DFT results

Calculations on an In atom (bonded to 5 O; 3.97 Å from the defect) at interstitial H (charge -1; as a hydroxyl; nearest metals Ga at 2.4 Å, Ga at 2.4 Å, Zn at 2.6 Å, Zn at 3.1 Å and Zn at 3.1 Å) in am-InGaZnO<sub>4</sub> with HSE06 on r2SCAN geometries (remark: such values missed their lab check, which had only other elements; a learned potential made the glass; metals trap two of the electrons, and in HSE06 such forms are almost never as stable as charge +1; includes a lasting rearrangement of the glass) yield a quadrupole coupling C_Q of ¹¹⁵In of 172 MHz. Calculations on a vacancy of Hf in monoclinic HfO2 (space group P21/c) (net spin 1 μB at charge -3 and 0 μB at charge -4) with DFT-r2SCAN (remark: one charge is never the lowest (negative U); this method missed its lab check) yield a transition level above valence band (-3/-4) of 1.17 eV and a transition level below conduction band (-3/-4) of 3.42 eV. With HSE06 + Boltzmann transport with a constant relaxation time, we obtain for HfMoGe (space group Pnma) (r²SCAN geometry, b < a < c setting) (remark: the same calculation in r2SCAN missed its lab check on Hall coefficients for a constant mean free path; a component's sign depends on the scattering that is assumed) an ordinary weak-field Hall coefficient at 295 K (negative if electron-like) (field along a) of -1.21 ×10⁻¹⁰ m³/C, an ordinary weak-field Hall coefficient at 295 K (negative if electron-like) (field along b) of -10.4 ×10⁻¹⁰ m³/C, an ordinary weak-field Hall coefficient at 295 K (negative if electron-like) (field along c) of 3.59 ×10⁻¹⁰ m³/C and an ordinary weak-field Hall coefficient at 295 K (negative if electron-like) (averaged over directions) of -2.69 ×10⁻¹⁰ m³/C. With HSE06 ΔSCF on r2SCAN+rVV10 geometries, we obtain for a C atom (in C3H6O2; bonded to 3 H and C) of reacted EtCOOH (inserted into a surface Si-Si bond) on Cl–Si(100)(2×1) with one Si–Cl bond per dimer atom (adsorbed at a surface density of 0.85 × 10¹⁴ per cm²) (remark: other products may be lower) a core-level C 1s binding energy (from the vacuum level of the adsorbate-free surface, calibrated to one measured line) of 290.25 eV. With LDA on r2SCAN+rVV10 geometries, we obtain for a free-standing (-111) film of 5 cation layers cut from monoclinic (P21/c) ZrO2 (with 4 × (O added as a peroxide) on each face per 44 Å² cell) (remark: not checked against measurements) a surface energy (mean of both faces, relative to the crystal and free O2 at 0 K) of 1.5 J/m2, an energy relative to the bulk monoclinic (P21/c) phase and free O2 at 0 K of 421.2 meV per cation, an energy change from the bare film (per O added as a peroxide, taking up O2, negative if favorable) of 0.157 eV and a magnitude of the difference between its faces' vacuum levels of 0.00 eV. Calculations on (cyclopentadienyl)tris(dimethylamido)hafnium adsorbed on a full inhibitor layer of N,N-dimethylaniline (bound by PhNMe2 → C8H10N* + ½ H2; 1.9 per nm²), less one molecule per cell, on pristine Ru(0001) (1.57 nm² slab cell, gas phase at 10 Pa) with transition-state theory on r2SCAN+rVV10 (remark: not checked against measurements; with estimated vibrations) yield a log10 of the equilibrium fractional coverage by the intact molecule, ignoring reactions (250 °C) of -2.5. Calculations on one zinc atom on an unsupported 1H-phase MoSe<sub>2</sub> monolayer with one selenium vacancy on the upper side (as adsorbed, incident from above) with r2SCAN+rVV10 yield a Bader charge of Zn of 0.25 e, a Hirshfeld moment of Zn of 0.17 μB, a net spin moment of 2 μB and a shortest Zn-Mo distance of 2.61 Å. Calculations on the reaction O-H* + HfCl4 → O-HfCl3* + HCl at a full inhibitor layer of (dimethylamino)trimethylsilane (bound by SiMe3(NMe2) + H* → SiC3H9* + C2H7N; 2.7 per nm²), less one molecule per cell, on a-MoO<sub>3</sub> with 4.1 OH/nm² (Mo native oxide model) (1.46 nm² slab cell, gas phase at 10 Pa) with transition-state theory on ωB97M-V//r2SCAN+rVV10 (remark: not checked against measurements; a surface atom is drawn up, over an unknown barrier; an unconfirmed saddle; one patch of a glass that a learned potential made; with estimated vibrations) yield a Arrhenius activation energy of the reaction from the adsorbed state (250 °C) of 0.75 eV, a log10 of the rate constant of the reaction from the adsorbed state in s⁻¹ (250 °C) of 5.9 and a log10 of the reaction probability per collision (250 °C) of -0.3. With HSE06 on r2SCAN geometries, we obtain for a Ga atom (bonded to 4 O; 3.14 Å from the defect) at an O vacancy (charge +2; the missing O was bonded to 4 Ga; nearest metals Ga at 1.9 Å, Ga at 2.1 Å, Ga at 2.4 Å, Ga at 2.6 Å and Ga at 3.1 Å) in amorphous Ga2O3 (remark: such values missed their lab check; a learned potential made the glass) a quadrupole coupling C_Q of ⁷¹Ga of 10.9 MHz. With rev-vdW-DF2//r2SCAN+rVV10, we obtain for the etch step *WO + *Cl → WOCl(g) (the W is an adatom, and takes Cl from the terrace) on W(110) with 3.5 Cl/nm² on the terrace (1.13 nm² surface cell) (remark: not checked against measurements; the open-shell product is less sure) an overall barrier (largest rise from any state to a later one, desorption included) of 6.54 eV. With BEEF-vdW on rescaled rev-vdW-DF2 geometries, we obtain for the Sb_Al defect 2.7 Å beneath the Al-terminated (110) surface of γ-TiAl (indices in the basis of the four-atom cell's lattice vectors) (remark: the same calculation in rev-vdW-DF2 missed its lab check on pure metals) a substitution energy (Sb taken from gaseous SbH3 minus 3/2 H2, Al returned to solid Al) of -0.91 eV and a segregation energy (from the like site 5.5 Å deep, negative if this site is favored) of 0.02 eV. With DFT (LDA), we obtain for P42/nmc HfO<sub>2</sub> containing 12.5 cation% La, 6.25 cation% Ce and compensating vacancies on 3.12% of O sites (zero stress, one Hf<sub>26</sub>La<sub>4</sub>Ce<sub>2</sub>O<sub>62</sub> special quasirandom structure (SQS)) (remark: not checked against measurements; the tetragonal cell is distorted, and is tetragonal only on average) a calculated band gap (counting any defect levels) of 1.6 eV. With ωB97M-V without VV10//ωB97X-D3(BJ), we obtain for gaseous SnMe2(OH)2 (name: dihydroxodimethyltin) a dipole moment of 1.43 D. Calculations on H adatom on Al/Ni-terminated NiAl(110) with r2SCAN+rVV10//rev-vdW-DF2 (remark: the same calculation in rev-vdW-DF2 missed its lab check) yield a formation energy (against H2(g)) of -0.45 eV. With r2SCAN+SOC + a Boltzmann size-effect model, we obtain for L12 ZrRh3 (space group Pm-3m) (averaged over orientations, single crystal with fully diffuse surfaces) (remark: not checked against measurements; its bulk resistivity comes from a calculation that missed its lab check) a square-wire resistivity at 295 K (5 nm wide) of 27.5 μΩ cm, a square-wire resistivity at 295 K (10 nm wide) of 19.6 μΩ cm, a square-wire resistivity at 295 K (20 nm wide) of 15.7 μΩ cm and a square-wire resistivity at 295 K (50 nm wide) of 13.4 μΩ cm. With ωB97M-V/SMD//B3LYP-D4 with no outer waters, we obtain for the aqueous [Pb(C<sub>2</sub>O<sub>4</sub>)(H<sub>2</sub>O)<sub>2</sub>] complex (distorted seesaw, singlet, ligand bound by 2 carboxyl O; ligand, in any protonation state: oxalate) an intrinsic atomic orbital charge on Pb of 1.36 e, an intrinsic atomic orbital charge on the oxalate ligand of -1.60 e, a mean intrinsic atomic orbital charge per water ligand of 0.12 e and an intrinsic atomic orbital charge on the most positive H of 0.430 e. With ωB97M-V//ωB97X-D3(BJ), we obtain for gaseous SnEt (name: ethyltin) (remark: not checked against measurements) a vertical ionization energy of 6.69 eV, an adiabatic ionization energy of 6.66 eV, a vertical electron affinity of 0.83 eV, an adiabatic electron affinity of 0.87 eV and an anion vertical detachment energy of 0.89 eV. With r2SCAN+rVV10, we obtain for an unsupported 6-cation-layer Hf<sub>0.5</sub>Zr<sub>0.5</sub>O<sub>2</sub> (001) slab cleaved from the tetragonal P42/nmc phase (indices based on a 3.6 × 3.6 × 5.2 Å unit cell, layered Hf/Zr ordering, 3 adsorbed H<sub>2</sub>O per face, 26 Å² surface cell) (remark: not checked against measurements; the film left that phase as it relaxed, and what it became depends on the search) a mean bond length of O bound to 3 cations (at the surface) of 2.13 Å, a mean Bader charge of O bound to 3 cations (at the surface) of -1.33 e, a mean bond length of OH bound to 1 cation (at the surface) of 2.13 Å, a mean Bader charge of OH bound to 1 cation (at the surface) of -0.68 e, a mean bond length of OH bound to 2 cations (at the surface) of 2.15 Å and a mean Bader charge of OH bound to 2 cations (at the surface) of -0.67 e. With optB88-vdW//r2SCAN+rVV10, we obtain for the reaction Ru(PhEt)(Et-chd) → Ru(PhEt)* + Et-chd (Ru(PhEt)(Et-chd) = (1-ethyl-1,4-cyclohexadiene)(ethylbenzene)ruthenium) on methylated amorphous SiO<sub>2</sub> with 2.8 Si-CH<sub>3</sub>/nm² and 1.4 OH/nm² (model of SiOCH) (1.45 nm² supercell) (remark: r2SCAN+rVV10 missed its lab check on barriers; a lower path may exist; from a constrained structure, not a true saddle; one patch of a glass that a learned potential made; the slab may have a lower form) an activation barrier (from the adsorbed state) of 1.81 eV and a transition-state energy (relative to the separated reactants) of 0.67 eV. Calculations on the reaction O-H* + MoO2(acac)2 → O-MoO2(acac)* + Hacac (MoO2(acac)2 = bis(acetylacetonato)dioxomolybdenum) on a-Ta<sub>2</sub>O<sub>5</sub> with an OH site density of 4.7 sites/nm² (1.27 nm² slab cell, gas phase at 10 Pa) with transition-state theory on r2SCAN+rVV10 (remark: not checked against measurements; one patch of a glass that a learned potential made; the slab has a lower form) yield a Arrhenius activation energy of desorption of the gaseous product (250 °C) of 1.04 eV, a log10 of the prefactor of desorption of the gaseous product in s⁻¹ (250 °C) of 18.5 and a log10 of the rate constant of desorption of the gaseous product in s⁻¹ (250 °C) of 8.5. Calculations on Al in place of one Ta atom in the top plane of the Ta(110) surface with rev-vdW-DF2 (remark: this method missed its lab check on pure metals) yield a substitution energy (Al taken from solid Al, Ta returned to solid Ta) of -0.83 eV and a segregation energy (from the like site 4.6 Å deep, negative if this site is favored) of -0.51 eV. With RPBE, we obtain for Ta-for-Si substitution at the (011) twin boundary of C54-TiSi<sub>2</sub> (0.88 solute atoms per square nanometre, a-axis shortest, c-axis longest) (remark: not checked against measurements) a segregation energy from the same sort of site in bulk TiSi2 (negative if bound) (most stable site) of -0.13 eV. Calculations on sodium replacing aluminum (Na<sub>Al</sub>) in AlN (defects of charge -2 at 1×10²⁰ cm⁻³, no scattering by free electrons or holes, mean over crystal directions) with HSE06 (partly with r2SCAN force constants) + T-matrix and Boltzmann transport (remark: the same calculation in r2SCAN missed its lab check on dopants that give free carriers) yield a lattice thermal conductivity at 300 K (with only the defect's mass change) of 335 W/(m K). With DFT-r2SCAN, we obtain for an In atom (bonded to 5 O; 3.98 Å from the defect) at an O vacancy holding two H (charge +2; as one H on metal and a hydroxyl; the missing O was bonded to 3 In; nearest metals In at 1.8 Å, In at 2.5 Å, In at 2.7 Å, Zn at 3.3 Å and In at 3.5 Å) in amorphous phase of In-Ga-Zn-O with 3:1:1 cation stoichiometry (remark: such values missed their lab check, which had only other elements; a learned potential made the glass) a quadrupole coupling C_Q of ¹¹⁵In of -226 MHz and a field-gradient asymmetry η of 0.33.